Crystal & Space group & Method & Mean atomic volume [Å³ per atom] \\
\hline
NbW$_3$Mo$_2$ & #74 & r2SCAN & 16.1 \\